| crystal | case | method | remark | oxygen-17 quadrupolar coupling C_Q [MHz] | ηQ |
|---|---|---|---|---|---|
| InGaZnO4 in the amorphous phase | O atom (bonded to 2 Ga and 1 Zn; 3.84 Å from the defect) at interstitial H (charge -1; as a hydroxyl; nearest metals Zn at 2.3 Å, Zn at 2.5 Å, Zn at 2.6 Å, In at 2.7 Å and Ga at 3.3 Å) | DFT (r2SCAN) | such values missed their lab check; a learned potential made the glass; it may ionize in a larger cell; metals trap two of the electrons, and in HSE06 such forms are almost never as stable as charge +1 | 5.64 | 0.46 |